First-principles data

TbCu4In (F-43m, #216) was studied in PBEsol+SOC, where its density of states N(E) averaged over approximately EF ± 0.4 eV equals 1.097 states/eV per atom, its maximum site-projected spin moment equals 5.685 μ_B and its largest absolute orbital contribution to an atom's magnetic moment equals 1.787 μ_B.
Within r2SCAN meta-GGA, a Bi(Si) center (site 4 of 5) in Si4C (C2, #5) (1/32 substitution) is found to have an a-axis length of 11.23 Å, a cell length b of 5.018 Å, a c of 7.879 Å, a mean dopant-site bond length (CN = 2) of 2.428 Å and a change in average atomic volume of 2.674 %.
A (010) slab of Ti3Pt2NiSi3 (Imm2, #44) (12.2 Å thick layer) was studied in HISS, where its CBM depth below vacuum equals 3.98 eV.
A Ru(Ca) center in CaF2 (Fm-3m, #225) (1/8 substitution) was studied in DFT-LDA, where its total spin moment per cell equals 4 μ_B and its maximum site-projected spin moment equals 3.392 μ_B.
Within SCAN+rVV10, Ag12In3Au (Im-3m, #229) (remark: doubtful: it includes the strain energy of another functional's geometry) is found to have an enthalpy of formation of -0.05 eV per atom.
An As(Sn) center (next to 6 Nb and 6 Sn) in Nb3TiC2Sn2 (P3m1, #156) (1/8 substitution) was studied in HSE06 hybrid DFT, where its density of states N(E) averaged over approximately EF ± 0.4 eV equals 0.360 states/eV per atom.
Within GGA-PBEsol, a (11-20) slab of Nb2CN (P3m1, #156) (7.7 Å thick layer) is found to have a specific surface energy of 2.92 J/m2.
Within GGA-PBEsol, Si3C2Ge (P2, #3) (remark: doubtful: the average over energy may be far from the value at the Fermi level itself, and can even change the other way) is found to have a density of states N(E) averaged over approximately EF ± 0.4 eV of 0.119 states/eV per atom.
Within HSE06 hybrid DFT, a (100) slab of Ti2In5 (P4/mbm, #127) (14.9 Å thick layer) is found to have a density of states N(E) averaged over approximately EF ± 0.2 eV of 0.603 states/eV per atom.
Within rMS-RPBEl, a Sn(Sb) center in CrSbSe3 (Pnma, #62) (1/8 substitution) is found to have a total spin moment per cell of 23 μ_B and a maximum site-projected spin moment of 3.101 μ_B.
Ra2AsI (R-3m) was studied in PET-MAD-S 1.6 (machine-learned potential), where its lowest zone-center optical phonon frequency (negative if imaginary) equals 32.85 cm^-1.
Within DFT-LDA, a (11-20) slab of ScInAl (P-6m2, #187) (11.6 Å thick layer) is found to have a WF of 4.40 eV.
Within MACE-MPA-0+D3(BJ) (machine-learned potential), BiNO4 (Aem2) (remark: without LO-TO splitting) is found to have a top zone-centre optical mode of 1591 cm^-1.
A Sc(Ta) center in TaV2 Laves phase (Fd-3m, #227) (doped with 12.5% scandium) was studied in HSE06 hybrid DFT, where its density of states N(E) averaged over approximately EF ± 0.4 eV equals 1.034 states/eV per atom.
The (11-20) surface of RaSb2O6 (P-31m) (8.0 Å film) was studied in r2SCAN meta-GGA, where its calculated energy band gap equals 2.72 eV.
Within HISS, the (010) surface of HfTi2GeO8 (Immm) (9.7 Å film) (remark: doubtful: it includes the strain energy of another functional's geometry) is found to have a specific surface energy of 1.23 J/m2.
Within r2SCAN meta-GGA, a Nb(Ti) center (12-fold site) in Ti2As (P31m, #157) (1/18 substitution) is found to have an a-axis length of 6.842 Å, a c of 3.572 Å, a mean dopant-site bond length (CN = 12) of 2.863 Å and a change in average atomic volume of 0.613 %.
Within HSE06 hybrid DFT, a (100) slab of CaMgCu (Pbcm, #57) (5.7 Å thick layer) is found to have a WF of 2.94 eV.
CdMgHg2S3Se (Pm, #6) was studied in WC (remark: doubtful: it includes the strain energy of another functional's geometry), where its enthalpy of formation equals -0.59 eV per atom.
Within GGA-PBEsol, Sn4GeC3 (Cm, #8) (remark: doubtful: the cell and its end members may not have kept one structure) is found to have a mixing enthalpy with respect to C2/m SnGe and C2/m SnC of 169.2 meV per atom.
Within PBEsol+DMFT, ScV2Ga4 (I4/mmm, #139) is found to have a largest persistent d-electron local moment in the paramagnet of 0.272 μ_B and a max. instantaneous d moment of 1.919 μ_B.
Within r2SCAN+D3(BJ), a (110) slab of Ti3RhZn2 (P4mm, #99) (4.4 Å thick layer) is found to have a WF of 4.46 eV.
Within GGA-PBEsol, a (001) slab of UBiTe (P4/nmm, #129) (8.9 Å thick layer) is found to have a specific surface energy of 0.54 J/m2.
titanite-type CaAlSiO4F was studied in HSE06 hybrid DFT, where its effective mass of electrons equals 0.47 m0.
The (010) surface of Mg6Pd5Sn (Immm) (10.0 Å film) was studied in HSE06 hybrid DFT, where its calculated energy band gap equals 0.00 eV.
PNO (P32, #145) was studied in GW (G₀W₀@r2SCAN), where its calculated widest band gap in the vicinity of the Fermi level equals 7.990 eV and its calculated gap between the highest occupied and lowest unoccupied levels equals 7.990 eV.
Within r2SCAN meta-GGA, an I(Te) center (site 1 of 3) in Ag2SnTe3 (Fdd2, #43) (1/12 substitution) is found to have an a-axis length of 9.220 Å, a cell length b of 27.50 Å, a c of 12.94 Å, a mean dopant-site bond length (CN = 4) of 3.162 Å and a change in average atomic volume of 1.669 %.
The (0001) surface of CaIrO3 (R-3) (9.7 Å film) was studied in PBEsol+SOC, where its magnetic moment equals 0.02 Bohr magnetons per atom.
Within SevenNet-0 (machine-learned potential), Mo4Ni3 (P6/mmm, #191) is found to have a K0 of 258 GPa.
As substituting for Se (site 1 of 4) in In3Se2S (P3m1) (1 in 12) was studied in HSE06+D3(BJ), where its calculated widest band gap in the vicinity of the Fermi level equals 0.733 eV, its calculated gap between the highest occupied and lowest unoccupied levels equals 0.071 eV, its total spin moment per cell equals 1 μ_B and its maximum site-projected spin moment equals 0.285 μ_B.
A (100) slab of Zr3Al2 (P42/mnm, #136) (15.2 Å thick layer) was studied in DFT-LDA, where its density of states N(E) averaged over approximately EF ± 0.2 eV equals 1.185 states/eV per atom.
Within HSE12s, a (010) slab of Mg4La2IrRh (Amm2, #38) (4.1 Å thick layer) is found to have a WF of 3.01 eV.